First-principles data

Crystal, System, Functional, Remark, Result
4H-SiC, "V_C center, on the quasi-cubic site of C, net spin 1 μB at charge -1 and 0 μB at charge -2", r²SCAN, one charge is never the lowest (negative U); this level is far from its measurements; such values missed their lab check, "energy released on relaxing charge state -1 from the equilibrium geometry of charge state -2 to its own 0.56 eV; Huang–Rhys factor in charge state -1, starting from the geometry of charge state -2 18; effective vibrational energy ħΩ of the charge -1 state along the -1/-2 configuration coordinate 27 meV; energy released on relaxing charge state -2 from the equilibrium geometry of charge state -1 to its own 0.68 eV; Huang–Rhys factor in charge state -2, starting from the geometry of charge state -1 17; effective vibrational energy ħΩ of the charge -2 state along the -1/-2 configuration coordinate 37 meV"
the gas-phase dissociative ionization e⁻ + IrO(OH) → IrO⁺ + OH + 2 e⁻, -, CCSD(T)//ωB97X-D3(BJ), not checked against measurements; some of this molecule's thresholds have a large triples correction, thermodynamic energy threshold E_thr at 0 K 14.05 eV
isolated Al atom on free-standing monolayer 1H-MoS2 with one ring bounded by three vacant S columns, where it lands, r²SCAN+rVV10, -, net atomic charge of Al from Bader analysis 1.19 e; Hirshfeld moment on Al 0.05 Bohr magnetons; net spin magnetization 1 Bohr magnetons; minimum Al–Mo separation 2.50 Å
RhCl(CO)(ads) → Rh(CO)(ads) + Cl(ads) on the Rh(111) surface, -, RPBE//rev-vdW-DF2, this method puts whole depositions too far uphill, ΔE_rxn (species adsorbed separately) 0.37 eV
the second transition state in the aqueous cleavage of the Si-F bond of Si(OH)3-F by NH3, "3 further explicit waters, etchant at 1 mol/L, associative path; at this point: Si-F breaks", ωB97M-V/SMD//B3LYP-D4, -, WBI of the Si–F bond to the leaving group 0.15; central Si atomic charge (IAO) 1.90 e; partial charge on the leaving fluorine from intrinsic atomic orbital analysis -0.65 e
antipolar orthorhombic (Pbca) HfO2 with Ca on 3.12% of the cation sites and compensating vacancies on 1.56% of the O sites, "clamped to the polar phase's (001) plane at -2% biaxial strain, in its own lowest orientation, one quasi-random Hf31CaO63 cell", GGA-PBEsol, not checked against measurements, shortest pseudocubic lattice parameter 4.921 Å; intermediate pseudo-cubic cell parameter 5.128 Å; largest pseudocubic lattice parameter 5.235 Å
"vacancy-compensated Mg-doped Pca2₁ Hf0.5Zr0.5O2, Mg on 3.12% of cation sites and vacancies on 1.56% of O sites", "(111) film at +1% biaxial strain, one quasi-random Zr16Hf15MgO63 cell, single domain, axis 1 the long one and 3 along the polarization as counted from fluorite", LDA, not checked against measurements, piezoelectric constant e33 -1.30 C/m2; piezoelectric constant e31 -1.15 C/m2; piezoelectric constant e32 -1.45 C/m2; piezoelectric constant e15 -0.17 C/m2; piezoelectric constant e24 0.78 C/m2
α-cristobalite SiO2(101) slab with single (Q3) silanols at a coverage of 4.9 nm⁻², "O atom (in C2H6InO3; bonded to 2 O) of the adsorbed product of the step O-InMe2* + O3 → O-InMe(CH2-OOOH)* (earlier: InMe3 binds at O-H and loses Me as CH4), coverage 0.61 per nm²", HSE06 ΔSCF on r²SCAN+rVV10 geometries, "not checked against measurements; the product may have lower forms; less sure, as electrons probably drifted into a level that the hole pulls down", core-level O 1s binding-energy shift (relative to O bonded to 2 O in gaseous O3) -7.09 eV